Computed values

[DD-PBE0] substitutional F on the O site in amorphous In-Zn-O (In:Zn = 5:1), O site, d(In–O) = 2.06, 2.13, 2.24 Å in the defect-free cell, EF = E_CBM, chemical potentials from ½F2 and ½O2 (remark: a learned potential made the glass; not checked against measurements; one site in one model): defect formation energy, q = +1 = -1.52 eV, defect formation energy, q = -1 = 1.19 eV
[LC-ωPBE-D3(BJ)/SMD//B3LYP-D4 with no outer waters] aqueous conversion of [Co(SO4)2(H2O)4]²⁻ (octahedral, quartet, ligand bound by 2 sulfuryl O) to [Co(SO4)2(H2O)3]²⁻ (square pyramidal, quartet, ligand bound by 2 sulfuryl O), balanced by liquid water; ligand, in any protonation state: sulfate (remark: not checked against measurements): Gibbs energy change under standard-state conditions at 25 °C = 12.8 kJ/mol
[ωB97M-V//ωB97X-D3(BJ)] gaseous S2F2, name: disulfur difluoride: positive-ion energy change on relaxing from the neutral's geometry = -0.68 eV
[ωB97M-V/C-PCM//B3LYP-D4] aqueous cleavage of the Si-C bond of Si(OH)3-CH=CH2 (a cluster model of a low-k film, as made or after a plasma) by OH⁻, 3 extra explicit H2O, [etchant] = 1 M, associative pathway (remark: this method missed its lab check): G_rel of the reactant complex (RC) at 25 °C, with the infinitely separated reactants set to zero = -12.0 kJ/mol, Gibbs energy of activation Δ‡G for TS1 measured from the isolated reactants (formation of the Si-O bond, 25 °C) = 43.2 kJ/mol, Gibbs free energy change for forming the intermediate adduct from the separated reactants at 25 °C = 24.3 kJ/mol, relative free energy of TS2 at 25 °C (Si-C cleavage and H transfer, separated reactants taken as zero) = 89.5 kJ/mol, Gibbs free energy change from the separated reactants to the product complex at 25 °C = -95.2 kJ/mol
[hybrid DFT (HSE06)] nitrided SiO2 on Si0.75Ge0.25(110) strained to Si, Si atom (bonded to 3 Si at 2.33 to 2.37 Å and 1 Ge at 2.43 Å; 2.8 Å into the Si0.75Ge0.25 from the interface) in a stack (remark: one small model of the interface): IAO-derived net atomic charge q(Si) in the ground state = -0.05 e
[r²SCAN-D4/SMD//B3LYP-D4] aqueous cleavage of the Si-O bond of Si(SiH3)3-OH (a cluster model of silicon) by HF with H3O⁺, with 3 extra waters treated explicitly, 1 mol L⁻¹ preassembled etchant, direct pathway involving no adduct (remark: this method missed its lab check): G_rel of the reactant complex (RC) at 25 °C, with the infinitely separated reactants set to zero = 24.5 kJ/mol, free energy of activation for Si–F bond formation with Si–O bond cleavage and 3 hydrogen transfers at 25 °C, measured from the isolated reactants = 51.9 kJ/mol, Gibbs free energy change from the separated reactants to the product complex at 25 °C = 10.8 kJ/mol
[r²SCAN ΔSCF] amorphous In-Ga-Zn oxide (In:Ga:Zn = 3:2:1), Ga atom (neighbours O at 1.81, 1.85 and 1.89 Å; H at 1.61 Å; nearest metal Ga at 3.19 Å; 1.61 Å from the defect) at an O vacancy holding two H (charge +2; as one H on metal and a hydroxyl; the missing O was bonded to 2 In, 1 Ga and 1 Zn; nearest metals Ga at 1.9 Å, Zn at 2.4 Å, In at 2.7 Å, In at 3.0 Å and In at 3.7 Å) (remark: not checked against measurements; a learned potential made the glass; without the cell's charged background, about 0.2 eV higher per unit of positive charge): ΔBE(Ga 2p) relative to the Ga mean in the defect-free film = 0.26 eV
[LAK + Boltzmann transport with a constant mean free path] tetragonal platinum silver phosphide Pt5AgP [P4/mmm], at the r2SCAN equilibrium geometry (remark: not checked against measurements; the lattice has imaginary phonons at 295 K in one or more functionals): transverse ordinary magnetoresistance Δρ/ρ0 (three-axis mean, B × mean free path = 100 T·nm) = 2.2 %, transverse ordinary magnetoresistance Δρ/ρ0 (three-axis mean, B × mean free path = 1000 T·nm) = 54 %, ordinary (orbital) longitudinal magnetoresistance averaged over three axes at a field–mean-free-path product of 100 T nm = 0.80 %, ordinary (orbital) longitudinal magnetoresistance averaged over three axes at a field–mean-free-path product of 1000 T nm = 17 %
[ωB97M(2)//PBE0-D3(BJ)] gas-phase reaction MoCpH(CO)3 + NH3 → MoCp(NH2)(CO)3 + H2 (remark: not checked against measurements; the barrier from the reactants' complex may be much higher): single-step enthalpy of the transition state relative to separated reactants at 298 K = 280.0 kJ/mol
[ωB97M-V/C-PCM//B3LYP-D4 with no outer waters and a literature proton hydration energy] the aqueous equilibrium C6H9NO6 ⇌ C6H8NO6⁻ + H⁺, ligand, in any protonation state: nitrilotriacetate (remark: the same calculation in ωB97M-V/SMD missed its lab check): pKa (25 °C) = 1.8
[r²SCAN+rVV10//rev-vdW-DF2] TaHCp adsorbed on Si-terminated TaSi2(10-12) (remark: the same calculation in rev-vdW-DF2 missed its lab check): formation energy E_f with respect to solid tantalum and gaseous CH4 and H2 = 3.53 eV
[ωB97M-V//PBE0-D3(BJ)] the gas-phase reaction Pt(CO)3(PF3) → Pt(CO)2(PF3) + CO (remark: not checked against measurements): reaction enthalpy for bond cleavage at 298 K = 60.1 kJ/mol, ΔG_rxn at 298 K and 1 bar = 8 kJ/mol, ΔG_rxn at 500 K and 1 bar = -28 kJ/mol, ΔG_rxn at 700 K and 1 bar = -64 kJ/mol
[r²SCAN+rVV10] van der Waals stack of 5 WS2 sheets in the order AbA, BcB, AbA, CaC, AbA, stacking sequence read from the bottom up, capital letters denote anions (remark: not checked against measurements): difference in mean electrostatic potential at the atomic sites (layer 2 minus layer 1, counted from the bottom) = -45.9 mV, areal density of electrons transferred upward from layer 1 to layer 2 = 1.65 ×10¹² cm⁻², difference in mean electrostatic potential at the atomic sites (layer 3 minus layer 2, counted from the bottom) = 54.8 mV, areal density of electrons transferred upward from layer 2 to layer 3 = -1.71 ×10¹² cm⁻², difference in mean electrostatic potential at the atomic sites (layer 4 minus layer 3, counted from the bottom) = 54.4 mV, areal density of electrons transferred upward from layer 3 to layer 4 = -1.71 ×10¹² cm⁻²
[scalar-relativistic CCSD(T)] isolated neutral C–Si diatomic system, lowest electronic state found, head-on collision, vs. center-of-mass energy (remark: not checked against measurements): minimum internuclear distance at a collision energy of 30 eV = 0.932 angstrom, minimum internuclear distance at a collision energy of 100 eV = 0.668 angstrom, minimum internuclear distance at a collision energy of 300 eV = 0.4647 angstrom, minimum internuclear distance at a collision energy of 1000 eV = 0.2887 angstrom, minimum internuclear distance at a collision energy of 3000 eV = 0.1603 angstrom
[r²SCAN+SOC + Boltzmann transport with a constant mean free path] orthorhombic yttrium copper germanide Y3Cu4Ge4 [Immm], structure optimized with r2SCAN, axes chosen so that c > b > a (remark: the same calculation in r2SCAN missed its lab check; so anisotropic that a polycrystal's value can lie far from the mean): ordinary RH at 295 K (H ∥ a, low-field limit, negative if electron-like) = 5.54 ×10⁻¹⁰ m³/C, low-field ordinary Hall constant at 295 K for a field applied along the b direction (positive if hole-like) = 7.98 ×10⁻¹⁰ m³/C, weak-field ordinary Hall constant at 295 K for a c-axis field (positive if hole-like) = 12.1 ×10⁻¹⁰ m³/C, orientationally averaged weak-field ordinary Hall coefficient at 295 K = 8.55 ×10⁻¹⁰ m³/C
[rev-vdW-DF2//r²SCAN+rVV10] mono-H-terminated Si(111), one H per top-layer Si, etch step (*Si)3SiH + HF(g) → (*Si)2SiHF + *SiH (HF breaking the Si-Si back bond), in-plane supercell area: 1.15 nm2 (remark: not checked against measurements): energy of adsorption before the reaction step (negative if bound) = -0.13 eV, energy of the product relative to the separated reactants = -0.24 eV
[ωB97M-V/C-PCM//B3LYP-D4] silicon oxidation by aqueous H2SO5 in the cluster approximation (Si-Si bond of Si(SiH3)(OH)2-SiH3), 1 mol dm⁻³ preassociated etchant, 3 further water molecules treated explicitly, oxidation in one elementary step (remark: this method missed its lab check): G_rel of the reactant complex (RC) at 25 °C, with the infinitely separated reactants set to zero = 18.7 kJ/mol, Gibbs energy of the transition state relative to the separated reactants (2 Si-O bonds form, Si-Si breaks, O-O breaks and H transfer, 25 °C) = 122.0 kJ/mol, Gibbs free energy change from the separated reactants to the product complex at 25 °C = -546.4 kJ/mol
[DFT (r2SCAN)] amorphous gallium zinc oxide with an atomic Ga:Zn ratio of 1:1, Zn atom (bonded to 4 O at 1.87 to 1.97 Å), sample 1, generated by quenching, no defect introduced (remark: such values missed their lab check; a learned potential made the glass): ⁶⁷Zn quadrupolar coupling constant C_Q = -18.8 MHz, asymmetry parameter η of the electric field gradient tensor = 0.23
[r²SCAN-D4/SMD//B3LYP-D4] reaction of the silicon oxynitride model cluster Si(OSiH3)(NH2)2-NHSiH3 with H3PO4 in water to break the Si–N bond, 3 additional explicit water molecules, 1 M etchant, associative pathway, not the lowest path found (remark: this method missed its lab check; rough, as a constrained structure stands in for a saddle; ωB97M-V's Si-N barriers are far below those from measured etch rates): maximum Gibbs energy rise from the reactants or any minimum to a later transition state at 25 °C = 55.1 kJ/mol
[r²SCAN+rVV10] shorted metal-ferroelectric-metal structure of Pca2_1 Hf0.5Zr0.5O2(001) with Ti-terminated TiN(111) as top and bottom electrodes, 8 cation planes thick, ordered alloy, rock-salt TiN strained to fit the film, abrupt single-domain model, polarization counted from cubic fluorite, with 1/2 F added for each outermost cation at its top interface, polarized away from the top interface, at the interface that the polarization points toward (remark: not checked against measurements; the film reconstructed here): d_int (last cation plane of the film to first plane of the electrode) = 2.63 angstrom, electrode rumpling (first atomic layer) = 0.21 angstrom, net charge of the nearer electrode half by Bader partitioning, normalised to interface area = 5.89 e/nm², avg. Bader charge, outermost film O = -1.42 e, signed distance from the film's outermost cation plane to its outermost oxygen atom (outward positive) = 1.53 angstrom
[r²SCAN+rVV10] amorphous Si3N4 functionalized with NH2 (4.3/nm²) and NH (4.3/nm²), etch step (*N)2(*NH)Si(NH2) + HF(g) → (*N)2SiF(NH2)···*NH2 (HF adding across the Si-N back bond (to *NH)), at the Si that starts bonded to N at 1.71, N at 1.71, N at 1.81 and N at 1.85 Å, 1.16 nm² cell (remark: one patch of a glass that a learned potential made; one site of one small amorphous model; the surface is metastable, as it has a lower form): Si-F distance at the transition state (a bond that the reaction forms) = 2.28 Å, N-H distance at the transition state (a bond that the reaction forms) = 1.03 Å, scissile F–H bond length in the transition structure = 1.75 angstrom, lower-bound value of the transition structure's imaginary frequency = 240 cm-1
[harmonic transition-state theory on rev-vdW-DF2] dissociation of adsorbed CH3NCH into CH3NC* and H* on Al-terminated RuAl(100) (remark: this method missed its lab check on barriers): log10 of the forward rate coefficient in s⁻¹ at 200 °C = 3.6, log10 of the forward rate coefficient in s⁻¹ at 300 °C = 5.2, log10 of the forward rate coefficient in s⁻¹ at 400 °C = 6.3, log₁₀(k_−1/s⁻¹), reverse step, per site with θ = 1 for each reacting adsorbate, T = 300 °C = 10.6
[r²SCAN+rVV10] a free-standing (011) film of 8 cation layers cut from monoclinic (P21/c) HfO2, with 1 H2O taken up on each face per 37 Å² cell (remark: not checked against measurements): average bond length d_avg in cation layer 1 from the surface (mean of both sides of the slab) = 2.083 angstrom, average bond length d_avg in cation layer 2 from the surface (mean of both sides of the slab) = 2.124 angstrom, average bond length d_avg in cation layer 3 from the surface (mean of both sides of the slab) = 2.122 angstrom, average bond length d_avg in cation layer 4 from the surface (mean of both sides of the slab) = 2.123 angstrom
[r²SCAN+rVV10] w-Al0.67Sc0.33N with 6.25% O on the anion sublattice and 2.08% compensating vacancies on the cation sublattice, relaxed lattice parameters and positions (zero stress), one Al31Sc16N45O3 SQS, no configurational averaging: ECN of Al = 4.0, mean bond length at Al sites = 1.900 angstrom, ECN of Sc = 4.0, mean bond length at Sc sites = 2.073 angstrom, ECN of N = 3.8, mean bond length at N sites = 1.943 angstrom